Computed values

r2SCAN+rVV10 predicts that cubic LaBi(100) on monoclinic TiO(20-1) has a work of separation of 1.05 J m⁻², a minimum distance across the interface d_min of 2.56 Å and a ΔΦ (LaBi relative to TiO) of 0.99 eV.